| crystal | space group | measured | method | result |
|---|---|---|---|---|
| LaVSb3 | Pbcm, No. 57 | - | r2SCAN+rVV10 | density 7.13 g cm⁻³; ΔE vs. competing phases -1 meV atom⁻¹; E_coh 4.25 eV atom⁻¹; D(E_F) 0.41 per eV per atom |
| MgNbB4 | P6/mmm, No. 191 | - | DFT-PBEsol | density 4.76 g cm⁻³; ΔE vs. competing phases 10 meV atom⁻¹; D(E_F) 0.35 per eV per atom |
| carbon dioxide-I | - | density 1.56 g/cm³ (solid, solid) | rev-vdW-DF2 | density 1.66 g cm⁻³; ΔE vs. competing phases -1089 meV atom⁻¹ |
| Cs8Rb3O4 | P-3m1, No. 164 | - | r2SCAN+rVV10 | density 3.28 g cm⁻³; ΔE vs. competing phases 52 meV atom⁻¹; E_coh 2.24 eV atom⁻¹; D(E_F) 0.20 per eV per atom |